DFT results

When an excess Ru atom in BPSG with B:P:Si = 3:2:14 (mean over cells' lowest sites) is calculated with r2SCAN+rVV10 on r2SCAN geometries (remark: not checked against measurements; the glass is a bond-switching model; inside a band), the triple donor level (+3/+2) above E_v is -0.79 eV. We ran rev-vdW-DF2 on the band of the bend of OH bonded to Si (mixed with the motion of the slab's own bonds; Si-O stretch of OH bonded to Si; 2 modes per cell) at the reacting site before the step O-H* + Ru(EtCp)(dmpd) → O-Ru(EtCp)* + Hdmpd (dmpd = 2,4-dimethylpentadienyl) on low-cristobalite SiO₂(101) (single-silanol coverage: 4.9 nm⁻²) (1.6 nm² cell) (remark: not checked against measurements) and found that its IR intensity per cell with the field normal to the surface is 11 km/mol. When an In atom (bonded to 5 O; to 6 O without the defect; 3.80 Å from the defect) at interstitial H (charge +1; as a hydroxyl; nearest metals Zn at 2.6 Å, Zn at 2.6 Å, In at 2.8 Å, In at 2.9 Å and Ga at 3.2 Å) in amorphous InGaZnO4 of low density (5.24 g/cm³) is calculated with r²SCAN (remark: such values missed their lab check, which had only other elements; a learned potential made the glass), the C_Q(¹¹⁵In) is 360 MHz and the EFG asymmetry parameter η is 0.69. When the ligand transfer O* + NbF5 → O-NbF4* + F*, which hands F to a top Cu atom (originally bonded to 3 O) on clean CuO(111) surface (1.39 nm² cell) is calculated with r2SCAN+rVV10 (remark: r2SCAN+rVV10 distorts this crystal's cell), the r(F-Cu) at the TS, bond formed is 1.87 Å, the r(Nb-O) at the TS, bond formed is 2.00 Å, the interatomic Nb-F distance in the activated complex (bond cleaved by the reaction) is 2.70 Å and the lower bound on the magnitude of the transition-state imaginary frequency is 155 cm⁻¹. When a C atom (in C14H17Ru; bonded to 2 H and 2 C; one of 2 alike) of the adsorbed product of the step Ru(EtCp)2 → C14H17Ru* + H* (Ru(EtCp)2 dissociates at a C-H bond of an ethyl's CH3) on Ru(0001), with a quarter layer of O in hcp hollows (2×2) (coverage 0.99 per nm²) is calculated with r2SCAN ΔSCF on r2SCAN+rVV10 geometries (remark: its lab check passed, but had no case like this; the product may have lower forms), the BE(C 1s) relative to the Fermi edge with single-line experimental calibration is 284.75 eV. When Sb on Si's site at the 90° Shockley partial in silicon [Fd3̄m] (Burgers vector 1/6⟨112⟩, line along ⟨110⟩, glide plane (111), core structure: glide set, with the double-period reconstruction, one defect per 15.4 Å of line) is calculated with r²SCAN, the Sb nearest-neighbour distance at the dislocation core (q = +1) is 2.58 Å, the q_Löwdin(Sb) at the dislocation core, defect charge q = +1 is 0.31 e, the distance from the dislocation core center to the most stable site, q = +1 is 4.1 Å and the percentage excess in Voronoi volume, in the pristine core, at its preferred site in charge state +1 is 6.6 %. When Si-doped GaAs (F-43m, 6.25% of As sites substituted, 1.4×10²¹ cm⁻³) (periodic array of neutral dopants, at the undoped r2SCAN lattice, no spin-orbit coupling) is calculated with TASK on r2SCAN geometries (remark: the same calculation in HSE06 missed its lab check), the Moss–Burstein shift from rigid-band doping of the pure host to the same hole concentration is 0.637 eV, the optical hole mass with E_F shifted rigidly in the undoped host bands to give the same hole count is 0.425 mₑ and the unscreened intraband plasma energy ħω_p of the dopant-free host with the Fermi level rigidly shifted to the same hole density is 2.11 eV. We ran r2SCAN+rVV10 on wurtzite-structure GaN with 16.7% of its cation sites occupied by La ((0001) film at -1% biaxial strain, one quasi-random Ga40La8N48 cell, single domain) (remark: this method missed its lab check) and found that its piezoelectric charge constant d33,f of a clamped film, perpendicular to the film plane is 2.61 pm/V. We ran TASK on r2SCAN+rVV10 geometries on a short-circuited TiN(111)/Hf₀.₅Zr₀.₅O₂(001)/TiN(111) capacitor with a polar Pca2_1 film and Ti-terminated electrodes (8 cation planes thick, ordered alloy, rock-salt TiN strained to fit the film, abrupt single-domain model, polarization counted from cubic fluorite, with 1/2 N added for each outermost cation at its top interface, polarized toward the top interface) (remark: not checked against measurements; a band edge is near the Fermi level in r2SCAN+rVV10, so carriers may spill into the film) and found that its out-of-plane electric field in the film (negative when opposite to the polarization) is -4.3 MV/cm. When the reaction Co* + 2 Cl* + DME(g) → Co vacancy + CoCl2(DME)(g) (DME = 1,2-dimethoxyethane) at a top Co atom (originally bonded to 5 Cl) on (101̄4) CoCl₂ (1.49 nm² cell) is calculated with r2SCAN+rVV10 (remark: not checked against measurements), the net reaction energy per atom removed is 1.33 eV. When the point defect Fe_Zr in monoclinic zirconium dioxide [P2₁/c] (in its lowest form at each charge) is calculated with HSE06 (remark: the supercell may bias an open shell's anisotropy; not checked against measurements), the formation energy shift per percent of tensile biaxial (001) strain, q = -1, at E_F = E_V is 36 meV/% and the slope of defect formation energy vs. tensile strain, uniaxial stress along [100], charge -1, Fermi level at the valence band edge is -18 meV/%. When the point defect V_Ir in iridium [Fm3̄m] is calculated with r2SCAN + defect scattering theory, the dρ_0/dc (c → 0) is 4.42 μΩ cm per at.%. We ran ωB97M-V//ωB97X-D3(BJ) on the gas-phase dissociation ReO2Me⁺ → Re(O)Me⁺ + O (remark: not checked against measurements; a ground state's spin is unsure) and found that its dissociation energy D_0 is 6.05 eV. We ran RPBE on rescaled r2SCAN geometries on a free-standing 0.77 nm thick (100) film of nickel monosilicide [Pnma] (12 atomic layers, both faces Si-terminated and cut 0.87 Å above the next Ni layer) and found that its electronic density of states at the Fermi energy, N(E_F) is 0.510 states/(eV atom). When the gas-phase protolysis MoCl5 + H2O2 → Mo(OOH)Cl4 + HCl is calculated with r2SCAN-D4//ωB97X-D3(BJ) (remark: the same calculation in ωB97M-V missed its lab check on transition metals' reaction enthalpies), the reaction enthalpy ΔH_r (298 K) is -35.6 kJ/mol. We ran PBE0-D3(BJ)/SMD//B3LYP-D4 on the aqueous cleavage of the Si-O bond of SiH-O at a corner of the cage Si4O6, whose other corners bear H (a cluster model of hydrogen silsesquioxane) by acid hydrolysis with H3O⁺ (3 further explicit waters, etchant at 1 mol/L, associative path) (remark: this method missed its lab check; probably too high, as the hydronium must stay beside the bond) and found that its ΔG‡ at 25 °C (maximum rise in G from the reactants or any prior minimum) is 64.0 kJ/mol and its common logarithm of the transition-state theory (TST) rate per bond per second in 1 molar etchant at 25 °C is 1.6.